DFT results

Compound & System & Theory & Remark & +4/+2 CTL referenced to the VBM of amorphous InGaZnO4 [eV] \\
\hline
O vacancy with added 2 H near the interface of amorphous SiO2 on amorphous InGaZnO4 (model 2) & 5.7 angstroms inside the SiO2 (amorphous) from interface 2 & HSE06 hybrid DFT & one site in one model; one charge is only metastable; the passivant doesn't stay bonded at the defect; includes a wider rearrangement of the stack; an unsure charge correction; this method missed its lab check & 2.92 \\